First-principles data

compound	symmetry	case	method	remark	conduction-band effective mass [mₑ]	lab value
wurtzite cadmium selenide	P6_3mc	+1.2% biaxial strain in the (0001) plane	PBE	-	0.05	unstrained CdSe (wurtzite, P63mc): electron mass 0.13 m_e (300 K)
Ba2BiNbO6	Amm2	-	r2SCAN	doubtful	3.55	-
PbMg2SeTe2	Imm2	+2% uniaxial strain along [010], other dimensions held	r2SCAN	-	0.59	-
YNbO4	P-4m2	-	PBEsol	doubtful	0.60	-
CdZnAl4O8	F-43m	-	optB88-vdW	-	0.31	-
Al2InGaO6	P-6m2	-	PBE	-	0.25	-
ordered Hf0.5Zr0.5O2	I4_1/a	-	r2SCAN	-	0.90	-
Li2PbHfSe4	Pmm2	at 2 GPa	GLLB-SC	doubtful	0.49	-